DFT results

Compound & Space group & Method & net magnetization [μB per atom] \\
\hline
trigonal CuPbF$_{6}$ & P$\bar{3}$ & LDA & 0.05 \\
tetragonal MnPt$_{7}$ & I4/mmm & r2SCAN & 0.65 \\